Calculated properties

RuV₃ (No. 63), (001) facet, film thickness 10.4 Å
functional: HSE06
electronic density of states near the Fermi level (within about 0.2 eV): 0.664 states/eV per atom

Br₂Cl₄Cs₂V (No. 139), (100) facet, film thickness 11.0 Å
functional: LDA
electronic density of states near the Fermi level (within about 0.2 eV): 0.865 states/eV per atom
near-EF spin polarization: 100 %
max. atomic spin moment ms: 1.058 Bohr magnetons

CoTh, thin (001)-oriented layer, about 8 Å thick, with platinum in place of the outermost cobalt
functional: PBEsol
electronic density of states near the Fermi level (within about 0.2 eV): 0.735 states/eV per atom

rock-salt ErS
functional: PBEsol+SOC
remark: not the ground state
electronic density of states near the Fermi level (within about 0.2 eV): 3.429 states/eV per atom
max. atomic spin moment ms: 2.204 Bohr magnetons
maximum absolute local orbital moment: 3.434 Bohr magnetons

Au₆SiSr (No. 166), (112̄0) facet, film thickness 10.1 Å
functional: HSE06
electronic density of states near the Fermi level (within about 0.2 eV): 0.218 states/eV per atom

Zr3NiCu2Al3 (P-62m), (10-10) surface, 16.9 Å film
functional: BEEF-vdW
electronic density of states near the Fermi level (within about 0.2 eV): 0.669 states/eV per atom

Mo3CrC4 (Imm2), (100) surface, 7.1 Å film
functional: BLYP
electronic density of states near the Fermi level (within about 0.2 eV): 0.526 states/eV per atom

TiW₆ (No. 148)
functional: r2SCAN
electronic density of states near the Fermi level (within about 0.2 eV): 0.494 states/eV per atom

PtTa (No. 63), (110) facet, film thickness 5.4 Å
functional: N12
electronic density of states near the Fermi level (within about 0.2 eV): 1.043 states/eV per atom

Au₄HfMg₃ (No. 123), (110) facet, film thickness 9.1 Å
functional: r2SCAN
remark: doubtful
electronic density of states near the Fermi level (within about 0.2 eV): 0.521 states/eV per atom

Rh3Sn4 (C2/m), (100) surface, 18.8 Å film
functional: PBEsol
electronic density of states near the Fermi level (within about 0.2 eV): 0.476 states/eV per atom

Al₄FeLa (No. 51), (001) facet, film thickness 6.9 Å
functional: r2SCAN+SOC
electronic density of states near the Fermi level (within about 0.2 eV): 0.517 states/eV per atom
max. atomic spin moment ms: 1.991 Bohr magnetons
maximum absolute local orbital moment: 0.049 Bohr magnetons